When a (010)-oriented surface of monoclinic Mg6S5Se in C2/m, no. 12 (11.1 Å film) is calculated with r²SCAN+D3(BJ), the ionization potential is 5.29 eV.
When P substituting for Se in Sc2S2Se in Immm (1 in 7) is calculated with TASK (remark: doubtful: differences from other cells or methods may come from unequal k-meshes, smearings or other settings), the largest spin moment on one atom is 0.388 μB.
When a Se-on-At substitution in cubic K2LaO6At in Fm-3m, no. 225 (1 in 4) is calculated with HSE12 (remark: doubtful), the calculated widest gap near the Fermi level is 1.364 eV.
When neutral Ni on the S site (next to 3 Co and 1 Ni) in tetragonal Co5NiS8 in I-4m2, no. 119 (28-atom cell) is calculated with r²SCAN+rVV10, the density of states within about 0.4 eV of the Fermi level is 0.717 states/eV per atom.